Simulation summary

tetragonal Mn4MgSe2Te3 (I-4m2); HSE06; computed band gap 1.81 eV
trigonal Al5InAs3P3 (P3m1); HSE06; CBM effective mass 0.32 mₑ
trigonal Lu2YLa3O9 (P3m1), -2% biaxial strain in the (10-10) plane; r2SCAN; cell length c 17.46 angstrom; density ρ 7.612 g/cm3; mean nearest-neighbour (NN) spacing 2.299 angstrom; shortest Lu nearest-neighbour distance 2.154 angstrom; distance from lutetium to the furthest atom in its first coordination sphere 2.249 angstrom; strain perpendicular to the (10-10) plane 3.041 %
monoclinic IrRb4S4 (C2/m); MACE-MPA-0 (machine-learned potential) (remark: not the ground state); lowest zone-centre optic mode frequency (negative when imaginary) 19.06 cm-1
cubic platinum ditelluride (Pa-3); SCAN (remark: doubtful: it includes the strain energy of another functional's geometry); formation enthalpy -0.36 eV atom⁻¹ [lab value: PtTe2 (P-3m1): formation enthalpy -14 kcal/mol (298 K)]
CrPt6Al (P4/mmm); r2SCAN; formation enthalpy -0.52 eV atom⁻¹
cubic AuTiF6 (Fm-3m); PBEsol; mean atomic volume 17.3 Å³ per atom
orthorhombic Al4Co2TaTi (Pmm2); vdW-DF3-opt2; density of states N(E) averaged over approximately EF ± 0.2 eV 0.402 states/eV per atom
monoclinic bromine (C2/m), at 2 GPa; HSE06+D3(BJ); computed direct gap Eg,dir 1.233 eV
ZnRhTe (F-43m); r2SCAN; mean atomic volume 19.2 Å³ per atom
BeO (P42/mnm), -0.5% biaxial strain in the (001) plane; PBEsol; lowest zone-centre optic mode frequency (negative when imaginary) 178.6 cm-1; orientationally averaged electronic relative permittivity εr,∞ 3.045; mean long-wavelength refractive index 1.745; birefringence (ne − no) -0.013 [lab value: unstrained BeO (P63mc): electronic permittivity 3 (optical dielectric constant), size of the birefringence 0.014 (single crystal); unstrained BeO (bromellite (wurtzite type), P63mc): refractive index 1.719 (at 589 nm)]
trigonal Mo2W2SeTe7 (P3m1); r²SCAN+rVV10; length of lattice vector a 3.515 angstrom; cell length c 28.16 angstrom; density ρ 8.439 g/cm3; mean nearest-neighbour (NN) spacing 2.696 angstrom; shortest Se nearest-neighbour distance 2.571 angstrom; distance from selenium to the furthest atom in its first coordination sphere 2.571 angstrom
In6NP4As (P3m1); SevenNet-l3i5 (machine-learned potential); formation enthalpy -0.09 eV atom⁻¹
cubic Pt4MgCa (F-43m); PBEsol; density ρ 13.25 g/cm3; mean nearest-neighbour (NN) spacing 2.803 angstrom; length of lattice vector a 7.509 angstrom; average nearest-neighbor distance at the 6-coordinate Pt site 2.655 angstrom
tetragonal GaAuSe2 (P-4m2), on the lattice of AgGaSe2; WC; computed band gap 0.00 eV
monoclinic C3BrN (P21/m), at 8 GPa; PBEsol+D3; mean atomic volume 13.0 Å³ per atom